With r2SCAN+U, we obtain for TlBi2CrO6 in R3 a hole effective density of states (Nv) at room temperature of 2.5e+20 cm⁻³, an energy separation to the next valence band of the same spin of 0.30 eV and an energy spacing ΔE between the α- and β-spin valence-band tops of 0.71 eV.